Computed values

Crystal & System & Method & Quadrupole coupling eQVzz/h of ⁷⁵As [MHz] & Field-gradient asymmetry η & Net spin on the atom (in its Voronoi cell) [electrons] & Net s spin on the atom (in its PAW sphere) [electrons] & Net p spin on the atom (in its PAW sphere) [electrons] \\
\hline
gallium arsenide & point defect Fe$_\text{i}$, charge +2, spin 2, about C3v symmetry, nucleus: As with 4 Ga at 2.43 to 2.46 Å, 4.7 Å from the atom with the most spin, mean of 3 alike & HSE06 hybrid DFT & 19.8 & 0.41 & 0.007 & 0.001 & 0.004 \\